compound; symmetry; case; functional; remark; result
In₂O₃; No. 36; -; DFT-PBEsol; doubtful; hole effective mass m_h* harmonically averaged over directions 2.572 m₀
Sc₂GaSb; No. 63; -; WC; -; calculated bandgap 0.00 eV
VReTe₄; No. 8; at 4 GPa; HSE06+D3(BJ); -; calculated bandgap 0.00 eV
antiperovskite Fe₃CuN; -; -; TASK; -; "electronic density of states near the Fermi level (within about 0.2 eV) 0.624 states/eV per atom; spin polarization around the Fermi energy -87.48 %; maximum atom-resolved spin moment 2.814 Bohr magnetons"
Zn₈S₆TeSe; No. 6; -; SevenNet-0 (machine-learned potential); without LO-TO splitting; highest Γ-point phonon frequency 269 1/cm
B₂In₃N₄P; No. 119; -; GW (G₀W₀@HSE06); -; calculated lowest direct bandgap 0.871 eV
CaB₂O₃F₂; No. 157; on the lattice of SrB2O3F2; DD-RSH-CAM; -; calculated bandgap 10.78 eV
Ba₂SrCaS₄; No. 65; -; DFT-HSE06; -; "ρ 3.745 g/cc; average nearest-neighbor distance 3.058 Å"
Mn₃AuN; No. 115; -; MGGAC; doubtful: the average over energy may be far from the value at the Fermi level itself, and can even change the other way; electronic density of states near the Fermi level (within about 0.4 eV) 0.489 states/eV per atom
Cd₂Hg₂STe₃; No. 156; -; SevenNet-0 (machine-learned potential); without LO-TO splitting; highest Γ-point phonon frequency 230 1/cm
V₇Ag; No. 229; -; PET-OMAD-S (machine-learned potential); -; formation enthalpy 0.17 eV atom⁻¹
MgMn₃SeTe₃; No. 38; on the lattice of MgZn3SeTe3; DFT-r2SCAN; -; magnetization M 1.88 μ_B/atom
MgZn₂Se₃; No. 164; -; MACE-MPA-0 (machine-learned potential); -; "polycrystalline shear modulus in the Voigt-Reuss-Hill approximation 35.62 GPa; E_VRH 90.87 GPa; elastic constant C11 117.2 GPa; elastic constant C12 44.96 GPa; elastic constant C13 40.96 GPa; elastic constant C33 119.4 GPa"
KAgCl₃; No. 167; started as R-3c; DFT (LDA); doubtful: it includes the strain energy of another functional's geometry; formation enthalpy -1.22 eV atom⁻¹
cubic SrTiO3; Pm-3m; +1.2% biaxial strain in the (111) plane; optB88-vdW; -; "ΔE vs. the undeformed cell 3.974 meV atom⁻¹; average in-plane stress (σ_xx + σ_yy)/2 (tensile > 0) 4.292 GPa"
C₈H₆N₂O₂Te₄; No. 2; at 4 GPa; DFT (LDA); -; electronic density of states near the Fermi level (within about 0.4 eV) 0.056 states/eV per atom